Calculated properties

Q: What does r²SCAN+rVV10 give for an unsupported 8-cation-layer HfO₂ (1̄01) slab cleaved from the monoclinic P21/c phase (1 H₂O adsorbed on each surface per 35 Å² cell) (remark: this method missed its lab check)?
A: The surface energy γ (mean of both faces, relative to the crystal and free H2O at 0 K) is 0.94 J/m² and the E_ads per H₂O on the clean slab (negative if exothermic) is -1.972 eV.